RbNa₂CeF₆ (R3) was studied in r²SCAN+U, where its magnetic polarization J equals 0.070 T.
Ti₄CoNi (P4/mmm) was studied in r2SCAN meta-GGA, where its magnetic polarization J equals 0.094 T and its spin polarization at EF equals 5 %.
shandite-type Ni₃Pb₂Se₂ (R3̄m) was studied in r2SCAN meta-GGA, where its magnetic polarization J equals 0.028 T and its spin polarization at EF equals -42 %.
Fe₂CoB₂ (Immm) was studied in r2SCAN meta-GGA, where its magnetic polarization J equals 1.46 T and its spin polarization at EF equals -61 %.
FeNi₉Pt₂ (P4/mmm) was studied in r2SCAN meta-GGA, where its magnetic polarization J equals 0.90 T and its spin polarization at EF equals -68 %.
Within r2SCAN meta-GGA, Zr2FeCo (P4/mmm) is found to have a magnetic polarization J of 0.23 T and a spin polarization at EF of 33 %.
Within r2SCAN meta-GGA, Al₅O₈ (P6₃mc) is found to have a magnetic polarization J of 0.098 T and a spin polarization at EF of -100 %.
Within r²SCAN+U, K₄LiPu₃O₈ (C2/m) is found to have a magnetic polarization J of 0.22 T and a spin polarization at EF of 100 %.